DFT results

formula	space group	functional	result
hexagonal La₈C₃N	No. 186	r2SCAN	ρλ product along the least favorable axis 117 ×10⁻¹⁶ Ω m²
orthorhombic Ba₂BiZnO₅	No. 36	r2SCAN	imaginary part of the interband dielectric function at 0.5 eV 0.00; imaginary part of the interband dielectric function at 0.75 eV 0.00; imaginary part of the interband dielectric function at 1 eV 0.00; imaginary part of the interband dielectric function at 1.25 eV 0.01; imaginary part of the interband dielectric function at 1.5 eV 0.30; imaginary part of the interband dielectric function at 2 eV 0.76